DFT results

bcc Mo Σ5 (210)[001] symmetrical tilt grain boundary with Li impurity, area per solute atom of 0.89 nm² | PBEsol (remark: the same calculation in r2SCAN missed its lab check) | lowest segregation energy, referenced to a substitutional site in bulk Mo (negative values favour segregation): -0.44 eV